First-principles data

Mg-substituted wurtzite GaN, 6.25% on cation sites, with 2.08% of N sites vacant to compensate, relaxed lattice parameters and positions (zero stress), one Ga$_{45}$Mg$_{3}$N$_{47}$ SQS, no configurational averaging
functional: DFT (r2SCAN)
remark: not checked against measurements
static relative permittivity ε$_{r}$ normal to c at constant strain: 9.63
static dielectric constant along c at fixed strain: 10.82

calcium- and silicon-codoped wurtzite AlN, with 16.7% and 16.7% of cation sites occupied, respectively, (0001) film, +2% biaxial strain, one Al$_{32}$Ca$_{8}$Si$_{8}$N$_{48}$ SQS
functional: DFT (r2SCAN)
remark: not checked against measurements
static relative permittivity ε$_{r}$ normal to c at constant strain: 9.79
static dielectric constant along c at fixed strain: 10.87

AlN (wurtzite), Lu content 16.7% of cation sites, relaxed lattice parameters and positions (zero stress), one Al$_{40}$Lu$_{8}$N$_{48}$ SQS, no configurational averaging
functional: DFT (r2SCAN)
static relative permittivity ε$_{r}$ normal to c at constant strain: 8.61
static dielectric constant along c at fixed strain: 10.72

wurtzite AlN with Ga on 16.7% of the cation sites and Gd on 16.7% of the cation sites, stress-free, one quasi-random Al32Ga8Gd8N48 cell
functional: DFT-LDA
static relative permittivity ε$_{r}$ normal to c at constant strain: 10.12
static dielectric constant along c at fixed strain: 12.03

strontium- and zirconium-codoped wurtzite AlN, with 8.33% and 8.33% of cation sites occupied, respectively, relaxed lattice parameters and positions (zero stress), one Al$_{40}$Sr$_{4}$Zr$_{4}$N$_{48}$ SQS, no configurational averaging
functional: DFT-LDA
static relative permittivity ε$_{r}$ normal to c at constant strain: 9.81
static dielectric constant along c at fixed strain: 12.27

beryllium- and hafnium-codoped wurtzite AlN, with 25% and 25% of cation sites occupied, respectively, relaxed lattice parameters and positions (zero stress), one Al$_{24}$Be$_{12}$Hf$_{12}$N$_{48}$ SQS, no configurational averaging
functional: DFT (r2SCAN)
static relative permittivity ε$_{r}$ normal to c at constant strain: 11.06
static dielectric constant along c at fixed strain: 18.82

Zn-substituted wurtzite AlN, 12.5% on cation sites, with 4.17% of N sites vacant to compensate, relaxed lattice parameters and positions (zero stress), one Al$_{42}$Zn$_{6}$N$_{46}$ SQS, no configurational averaging
functional: r2SCAN+rVV10
static relative permittivity ε$_{r}$ normal to c at constant strain: 7.96
static dielectric constant along c at fixed strain: 9.60

zirconium-doped wurtzite GaN (18.8% of the cation sites) with 6.25% compensating cation vacancies, relaxed lattice parameters and positions (zero stress), one Ga$_{36}$Zr$_{9}$N$_{48}$ SQS, no configurational averaging
functional: r2SCAN+rVV10
remark: not checked against measurements
static relative permittivity ε$_{r}$ normal to c at constant strain: 11.46
static dielectric constant along c at fixed strain: 18.95

GaN (wurtzite), B content 4.17% of cation sites, (0001) film, 0% biaxial strain, one Ga$_{46}$B$_{2}$N$_{48}$ SQS
functional: DFT (PBEsol)
remark: not checked against measurements
static relative permittivity ε$_{r}$ normal to c at constant strain: 10.20
static dielectric constant along c at fixed strain: 11.25

oxygen-doped wurtzite Al$_{0.75}$Sc$_{0.25}$N (6.25% of the anion sites) with 2.08% compensating cation vacancies, relaxed lattice parameters and positions (zero stress), one Al$_{35}$Sc$_{12}$N$_{45}$O$_{3}$ SQS, no configurational averaging
functional: r2SCAN+rVV10
static relative permittivity ε$_{r}$ normal to c at constant strain: 8.85
static dielectric constant along c at fixed strain: 11.52

wurtzite Al$_{0.75}$Sc$_{0.25}$N with substitutional Zn (4.17% of cations) and substitutional O (4.17% of anions), relaxed lattice parameters and positions (zero stress), one Al$_{34}$Sc$_{12}$Zn$_{2}$N$_{46}$O$_{2}$ SQS, no configurational averaging
functional: DFT (r2SCAN)
static relative permittivity ε$_{r}$ normal to c at constant strain: 9.21
static dielectric constant along c at fixed strain: 12.10

Al$_{0.75}$Sc$_{0.25}$N (wurtzite), Y content 8.33% of cation sites, (0001) film, +2% biaxial strain, one Al$_{32}$Sc$_{12}$Y$_{4}$N$_{48}$ SQS
functional: DFT-LDA
remark: not checked against measurements
static relative permittivity ε$_{r}$ normal to c at constant strain: 10.36
static dielectric constant along c at fixed strain: 15.91

hafnium-doped wurtzite GaN (18.8% of the cation sites) with 6.25% compensating cation vacancies, relaxed lattice parameters and positions (zero stress), one Ga$_{36}$Hf$_{9}$N$_{48}$ SQS, no configurational averaging
functional: r2SCAN+rVV10
remark: not checked against measurements
static relative permittivity ε$_{r}$ normal to c at constant strain: 10.49
static dielectric constant along c at fixed strain: 15.61

wurtzite AlN with Y on 33.3% of the cation sites, (0001) film at +2% biaxial strain, one quasi-random Al32Y16N48 cell
functional: DFT-LDA
remark: not checked against measurements
static relative permittivity ε$_{r}$ normal to c at constant strain: 11.04
static dielectric constant along c at fixed strain: 15.33

calcium- and germanium-codoped wurtzite AlN, with 12.5% and 12.5% of cation sites occupied, respectively, relaxed lattice parameters and positions (zero stress), one Al$_{36}$Ca$_{6}$Ge$_{6}$N$_{48}$ SQS, no configurational averaging
functional: DFT (r2SCAN)
static relative permittivity ε$_{r}$ normal to c at constant strain: 8.88
static dielectric constant along c at fixed strain: 9.91

lithium- and scandium-codoped wurtzite ZnO, with 16.7% and 16.7% of cation sites occupied, respectively, relaxed lattice parameters and positions (zero stress), one Zn$_{32}$Li$_{8}$Sc$_{8}$O$_{48}$ SQS, no configurational averaging
functional: hybrid DFT (HSE06)
remark: not checked against measurements
static relative permittivity ε$_{r}$ normal to c at constant strain: 8.75
static dielectric constant along c at fixed strain: 13.69

wurtzite AlN with Mg on 8.33% of the cation sites and Sn on 8.33% of the cation sites, stress-free, one quasi-random Al40Mg4Sn4N48 cell
functional: DFT (r2SCAN)
static relative permittivity ε$_{r}$ normal to c at constant strain: 8.23
static dielectric constant along c at fixed strain: 9.95

wurtzite AlN with Ca on 8.33% of the cation sites and Ti on 8.33% of the cation sites, stress-free, one quasi-random Al40Ca4Ti4N48 cell
functional: hybrid DFT (HSE06)
static relative permittivity ε$_{r}$ normal to c at constant strain: 8.88
static dielectric constant along c at fixed strain: 11.26

Al$_{0.75}$Sc$_{0.25}$N (wurtzite), Ga content 8.33% of cation sites, (0001) film, +3% biaxial strain, one Al$_{32}$Sc$_{12}$Ga$_{4}$N$_{48}$ SQS
functional: DFT (r2SCAN)
remark: not checked against measurements
static relative permittivity ε$_{r}$ normal to c at constant strain: 9.81
static dielectric constant along c at fixed strain: 14.12

Al$_{0.67}$Sc$_{0.33}$N (wurtzite), La content 8.33% of cation sites, (0001) film, -1% biaxial strain, one Al$_{28}$Sc$_{16}$La$_{4}$N$_{48}$ SQS
functional: DFT (r2SCAN)
remark: not checked against measurements
static relative permittivity ε$_{r}$ normal to c at constant strain: 11.24
static dielectric constant along c at fixed strain: 14.62

lithium- and phosphorus-codoped wurtzite GaN, with 4.17% and 4.17% of cation sites occupied, respectively, relaxed lattice parameters and positions (zero stress), one Ga$_{44}$Li$_{2}$P$_{2}$N$_{48}$ SQS, no configurational averaging
functional: hybrid DFT (HSE06)
remark: not checked against measurements
static relative permittivity ε$_{r}$ normal to c at constant strain: 9.70
static dielectric constant along c at fixed strain: 10.69

GaN (wurtzite), Lu content 16.7% of cation sites, (0001) film, 0% biaxial strain, one Ga$_{40}$Lu$_{8}$N$_{48}$ SQS
functional: r2SCAN+rVV10
remark: not checked against measurements
static relative permittivity ε$_{r}$ normal to c at constant strain: 10.06
static dielectric constant along c at fixed strain: 11.68

wurtzite Al$_{0.75}$Sc$_{0.25}$N with substitutional Hf (2.08% of cations) and substitutional C (2.08% of anions), relaxed lattice parameters and positions (zero stress), one Al$_{35}$Sc$_{12}$HfCN$_{47}$ SQS, no configurational averaging
functional: DFT (PBEsol)
static relative permittivity ε$_{r}$ normal to c at constant strain: 9.74
static dielectric constant along c at fixed strain: 13.74

wurtzite GaN with Zn on 25% of the cation sites and Hf on 25% of the cation sites, stress-free, one quasi-random Ga24Zn12Hf12N48 cell
functional: DFT (PBEsol)
remark: not checked against measurements
static relative permittivity ε$_{r}$ normal to c at constant strain: 11.89
static dielectric constant along c at fixed strain: 16.95